Calculated properties

CaCo4Sn6 [I-42m] by r2SCAN -> density of electronic states g(E) within roughly 0.4 eV on either side of the Fermi level 0.439 states/eV per atom
Mg₄Al₂Ta₂SeN₇ [Cc], middle pair by r2SCAN -> energy of the pair relative to the two isolated defects -0.612 eV
SrRuIrSi₂ [I4̄m2], substitutional molybdenum on the ruthenium site, 1 of 5 replaced by r²SCAN+SOC -> substitution energy 1.6 eV
Ti₃Nb₁₃ [Amm2], substitutional hafnium on the niobium site (site 2 of 7), 7.69% Hf substitution by HSE06 -> density of electronic states g(E) within roughly 0.4 eV on either side of the Fermi level 1.096 states/eV per atom
Li₄BaAs₂ [R3̄m] by SevenNet-l3i5 (machine-learned potential) -> modulus of rigidity (Hill average) 22.33 GPa, polycrystalline Young's modulus (Hill) 52.66 GPa, elastic tensor component C11 64.81 GPa, elastic tensor component C12 12.77 GPa, elastic tensor component C13 7.35 GPa, elastic tensor component C33 61.78 GPa
Fe₆Ga₂B [P31m], substitutional tin on the gallium site, 1 of 6 replaced by PBEsol -> density of electronic states g(E) within roughly 0.4 eV on either side of the Fermi level 0.737 states/eV per atom, degree of spin polarisation around EF -36.64 %, total spin magnetic moment of the cell 38.33 μB, maximum site-projected spin moment 2.368 μB
ScSbSe3, Cd substituting for Sb in a sheet, 1 in 4 by r²SCAN+rVV10 (remark: doubtful) -> work function 6.3 eV
HfRuCoAl [F4̄3m], substitutional gallium on the aluminum site, 1 of 8 replaced by HSE06 -> substitution energy 0.5 eV
Nb4Mo3Ru2 [P-3m1], (10-10) surface, 7.7 Å film by MS-PBEl (remark: doubtful: it includes the strain energy of another functional's geometry) -> surface energy σ 2.9 J/m2
Zr₃Ni₂Si₄ [C2/m] by LDA -> density of electronic states g(E) within roughly 0.2 eV on either side of the Fermi level 0.395 states/eV per atom
Pt₂CuAl [P4/mmm] by PBEsol -> density of electronic states g(E) within roughly 0.4 eV on either side of the Fermi level 0.221 states/eV per atom
Zn₂Mo₃O₈ [P6₃mc], substitutional chromium on the zinc site (4-fold site), 1 of 4 replaced by r2SCAN (remark: doubtful: this method may have relaxed the cell to another structure than the given one) -> lattice parameter a 5.758 Å, c lattice constant 10.34 Å, average distance from the impurity site to the 4 nearest atoms 1.868 Å, per-atom volume change ΔV/V0 -0.250 %
D019 Ni₃Sn (0001), slab thickness = 8.4 Å by PET-OMat-S (machine-learned potential) -> surface energy σ 1.4 J/m2
SrIr₂CuGa₄ (112̄0) [R3̄m], slab thickness = 10.6 Å by HSE06 -> work function 4.1 eV
V3Fe2 [P4/mmm], (101) surface, 11.2 Å film by r2SCAN (remark: doubtful: two programs disagree under PBEsol) -> magnetic moment per atom 0.5 μB/atom
YTaN₂O [Pmc2₁], neutral missing yttrium atom, 40-atom cell, μi = μi(pure element) by LDA (remark: doubtful: it includes the strain energy of another functional's geometry) -> formation energy E_f 10.4 eV
Nb₂Ru (001) [I4/mmm], slab thickness = 14.4 Å by optB88-vdW (remark: doubtful: it includes the strain energy of another functional's geometry) -> surface energy σ 3.2 J/m2
TiTaW₂ [F4̄3m] by PBEsol (remark: without LO-TO splitting) -> highest phonon wavenumber at q = 0 (without LO–TO splitting) 266 cm^-1
ordered PtS₀.₆SeTe₀.₄ [P3m1] by r²SCAN+rVV10 (remark: doubtful: it includes the strain energy of another functional's geometry) -> heat of formation -0.4 eV per atom
Zr3GaO [Cmcm], neutral Zr vacancy (14-fold site), 30-atom cell, from the pure elements by r²SCAN+D3(BJ)+SOC -> formation energy E_f 2.8 eV
Ti3GaAl2 [C2/m], (100) surface, 12.6 Å film by PBEsol -> surface energy σ 2.3 J/m2
In₃SeF₇, ultrathin sheet by r2SCAN (remark: doubtful) -> electron affinity χ 4.3 eV
Ti₃Ni₃GeSi₂, slab cut parallel to the (101̄0) plane, around 10 Å in thickness, indices relative to the ordered structure's axes, outermost Si exchanged for Pb by HISS -> calculated band gap 0.0 eV
Sr₂PdZnAl₆ [R3̄] by AM05 -> density of electronic states g(E) within roughly 0.4 eV on either side of the Fermi level 0.294 states/eV per atom